Computed values

| Compound | Space group | Theory | Shear modulus [GPa] | Young's modulus [GPa] |
|---|---|---|---|---|
| HfTaSe | P4/nmm | DFT-r2SCAN | 41 | 100 |